{"formula": "Cr4Ru", "case": "(100) film, about 10 Å thick ({210} on the underlying cubic axes), with Mn for the outermost Cr", "xc": "PBEsol", "remark": "doubtful", "calculated band gap E_g [eV]": 0.00}
{"formula": "Nb5Pd4Au", "sg": "P4/mmm", "case": "(110) surface, 7.9 Å film", "xc": "LDA", "remark": "doubtful: it includes the strain energy of another functional's geometry", "surface formation energy [J/m²]": 2.63}
{"formula": "CoNi4Ag3", "sg": "Cmmm", "xc": "HSE06", "remark": "doubtful: it includes the strain energy of another functional's geometry", "formation energy per atom [eV atom⁻¹]": 0.17}
{"formula": "cubic AuNiSb", "sg": "F-43m", "xc": "r²SCAN+rVV10", "DOS within ~0.2 eV of E_F [states/eV per atom]": 0.503, "average Fermi velocity [10⁵ m/s]": 8.032}
{"formula": "tetragonal V2Mo(110)", "sg": "I4/mmm", "case": "8.5 Å film", "xc": "HSE06", "DOS within ~0.2 eV of E_F [states/eV per atom]": 0.769}
{"formula": "Ge2SbS3", "sg": "P-1", "case": "neutral Ge vacancy (3-fold site), 36-atom cell", "xc": "r²SCAN+SOC", "DOS within ~0.4 eV of E_F [states/eV per atom]": 0.206}
{"formula": "V4AgTe8", "sg": "I-4m2", "xc": "LDA", "DOS within ~0.4 eV of E_F [states/eV per atom]": 0.585, "spin polarization ratio near the Fermi energy [%]": 21.12, "largest single-site spin moment (m_max) [μB]": 1.889}
{"formula": "triclinic Y2PbTe4", "sg": "P-1", "case": "neutral hydrogen in an interstitial position, 35-atom cell, from the pure elements", "xc": "PBEsol", "remark": "doubtful", "defect formation energy [eV]": 1.02}
{"formula": "KTlS", "sg": "P21/m", "case": "(100) surface, 5.6 Å film", "xc": "PBEsol", "electron affinity [eV]": 1.91}
{"formula": "VPt3", "sg": "P63/mmc", "xc": "LDA", "DOS within ~0.4 eV of E_F [states/eV per atom]": 1.108, "spin polarization ratio near the Fermi energy [%]": 0.63, "largest single-site spin moment (m_max) [μB]": 0.017, "observed": "VPt3 (phase not stated): ordered moment = 1 μB (for V, 1.7 K, atomically ordered)"}
{"formula": "orthorhombic Ta4Co3Ir3Al6", "sg": "Fmm2", "xc": "SOGGA", "magnetic moment [μB/atom]": 0.08}
{"formula": "HCdOF", "sg": "Pmn21", "xc": "r²SCAN+rVV10", "calculated lowest direct bandgap [eV]": 2.551}
{"formula": "orthorhombic Co3Pt3Ni2", "sg": "Immm", "xc": "PBEsol", "a-axis lattice constant [Å]": 3.628, "cell parameter along the b axis [Å]": 3.705, "unit-cell parameter c [Å]": 14.70, "density ρ [g/cm^3]": 14.79, "⟨d_NN⟩ [Å]": 2.547, "minimum distance between any two atoms [Å]": 2.524}
{"formula": "trigonal Hf3Ti2VN6", "sg": "P3m1", "case": "substitutional molybdenum impurity at the vanadium site, 1 in 4", "xc": "BEEF-vdW", "DOS within ~0.4 eV of E_F [states/eV per atom]": 0.407}
{"formula": "tetragonal CaRh2P2", "sg": "I4/mmm", "case": "substitutional gold impurity at the rhodium site, 1 in 10", "xc": "PBEsol", "substitution energy [eV]": 1.89}
{"formula": "1T-CoSe2", "case": "sheet, 2 layers", "xc": "r2SCAN", "vacuum work function [eV]": 5.72}
{"formula": "tetragonal La6YS8", "sg": "I4/mmm", "case": "neutral antisite yttrium on the lanthanum sublattice, 30-atom cell", "xc": "r2SCAN", "mean outward NN displacement Δr around the defect [Å]": -0.090, "maximum change in position of a host atom [Å]": 0.094}
{"formula": "rhombohedral WB2", "sg": "R-3m", "case": "neutral boron vacancy, 36-atom cell", "xc": "r²SCAN+rVV10", "DOS within ~0.4 eV of E_F [states/eV per atom]": 0.214}
{"formula": "tetragonal Y2IrPd3Ga4", "sg": "P-4m2", "case": "neutral palladium vacancy (4-fold site), 30-atom cell", "xc": "r2SCAN", "DOS within ~0.4 eV of E_F [states/eV per atom]": 0.524}
{"formula": "tetragonal Co2ZrSi2", "sg": "I4/mmm", "case": "substitutional cadmium impurity at the cobalt site, 25% Cd", "xc": "PBEsol+DMFT", "largest persistent d-electron local moment in the paramagnet [μB]": 0.223, "largest instantaneous d-electron local moment [μB]": 1.365}
{"formula": "hexagonal Ti2CSb(10-10)", "sg": "P63/mmc", "case": "13.9 Å film", "xc": "HSE06", "remark": "doubtful: it includes the strain energy of another functional's geometry", "surface formation energy [J/m²]": 2.22}
{"formula": "tetragonal CsMg2Zn2As3", "sg": "P-4m2", "case": "neutral magnesium vacancy, 32-atom cell, from the pure elements", "xc": "MACE-MPA-0+D3(BJ) (machine-learned potential)", "defect formation energy [eV]": 1.79}
{"formula": "orthorhombic CaNiIn2(001)", "sg": "Cmcm", "case": "7.5 Å film", "xc": "r2SCAN", "remark": "doubtful", "DOS within ~0.2 eV of E_F [states/eV per atom]": 0.629}
{"formula": "tetragonal PuIn(101)", "sg": "P4/mmm", "case": "10.5 Å film", "xc": "BLYP", "DOS within ~0.2 eV of E_F [states/eV per atom]": 2.568, "spin polarization ratio near the Fermi energy [%]": 81.84, "largest single-site spin moment (m_max) [μB]": 5.596}
{"formula": "Pt8Ge", "sg": "I4/mmm", "case": "(100) surface, 8.3 Å film", "xc": "MACE-MPA-0 (machine-learned potential)", "surface formation energy [J/m²]": 1.56}
{"formula": "tetragonal VAgGa", "sg": "P4/nmm", "case": "substitutional tantalum impurity at the vanadium site, 1 in 8", "xc": "r2SCAN", "DOS within ~0.4 eV of E_F [states/eV per atom]": 0.455}
{"formula": "monoclinic Li2NbO3", "sg": "C2/m", "case": "substitutional vanadium impurity at the niobium site, 1 in 6", "xc": "HSE06", "remark": "doubtful: two programs disagree under PBEsol", "largest single-site spin moment (m_max) [μB]": 1.591}
{"formula": "hexagonal Nb4NiInC2(11-20)", "sg": "P-6m2", "case": "7.8 Å film", "xc": "HISS", "remark": "doubtful: it includes the strain energy of another functional's geometry", "surface formation energy [J/m²]": 2.57}
{"formula": "monoclinic NbWS2Se2", "sg": "C2/m", "case": "sheet, 2 layers", "xc": "PBEsol+DMFT", "largest persistent d-electron local moment in the paramagnet [μB]": 0.142, "largest instantaneous d-electron local moment [μB]": 1.691, "quasiparticle mass renormalization": 1.063}
{"formula": "triclinic RbCN4HO", "sg": "P-1", "case": "substitutional phosphorus impurity at the carbon site, 1 in 6", "xc": "rMS-RPBEl", "net μ_spin per cell [μB]": 1, "largest single-site spin moment (m_max) [μB]": 0.159}
{"formula": "tetragonal RhNi4(110)", "sg": "I4/mmm", "case": "5.4 Å film", "xc": "PBEsol", "⟨d_NN⟩ [Å]": 2.414, "slab thickness between the outermost nuclei [Å]": 3.692, "minimum distance between any two atoms [Å]": 2.376}
{"formula": "cubic Pd3PtIn4", "sg": "Im-3m", "xc": "HSE06", "bulk elastic modulus [GPa]": 138}